Computed values

Compound  Symmetry  Theory  Bulk modulus [GPa]
RbScSe2  P-3m1, no. 164  PET-OMAD-S (machine-learned potential)  41
AuAlS2  R-3m, no. 166  PBEsol  86
CsYIn2Br6  R3  PET-OMat-S (machine-learned potential)  11
Na8Se3S  Pm-3m  PBEsol  27
AgHg2Ga  R3m, no. 160  PBEsol  68
Y2AgSi  Fm-3m, no. 225  PBEsol  82
Mn2Fe4Al5Sn  Imm2, no. 44  MACE-MPA-0 (machine-learned potential)  101
ordered Mg0.125Cd0.875S0.125Se0.875  P3m1, no. 156  PET-OMAD-S (machine-learned potential)  51
Zr2BTe  P6_3/mmc, no. 194  PBEsol  128
NbTi3C2  Pm, no. 6  PBEsol  166
ordered BaSi0.25Ge0.75O3  P1, no. 1  r2SCAN  57
ZnTiO3  Cmc2_1, no. 36  PBEsol  160
GeAl2O4  Ama2, no. 40  PBEsol  51
NaLi2Lu3S6  C2/m  PET-OMat-S (machine-learned potential)  52
IrAlCu2  P4mm, no. 99  PET-OMat-S (machine-learned potential)  171
ZrWS3Te  P3m1, no. 156  rVV10  40